DFT results

When iridium-193 Mössbauer spectra of orthorhombic Ag3Cl8Ir (C222) is calculated with r2SCAN+rVV10, the Ir quadrupole splitting is -1.00 mm/s, the Ir-site Vzz is -6.47 ×10²¹ V/m² and the ηQ(Ir) is 0.02.
When tetragonal Cu2F8HgNa (I422) is calculated with HSE, the calculated VBM–CBM gap is 0.2 eV.